With DFT (r2SCAN), we obtain for Ge2LaNi4 in I4/mcm, no. 140 a La 5d partial density of states at the Fermi level per eV per La atom of 0.56, a La 4f partial density of states at the Fermi level per eV per La atom of 0.056, a Ni 3d partial density of states at the Fermi level per eV per Ni atom of 0.55, a Ge 4s partial density of states at the Fermi level per eV per Ge atom of 0.033 and a Ge 4p partial density of states at the Fermi level per eV per Ge atom of 0.35.
With DFT (r2SCAN), we obtain for Sr2NiRhGa4 in Amm2 a Sr 4d partial density of states at the Fermi level per eV per Sr atom of 0.38, a Ni 3d partial density of states at the Fermi level per eV per Ni atom of 0.46, a Rh 4d partial density of states at the Fermi level per eV per Rh atom of 0.50, a Ga 4s partial density of states at the Fermi level per eV per Ga atom of 0.041 and a Ga 4p partial density of states at the Fermi level per eV per Ga atom of 0.40.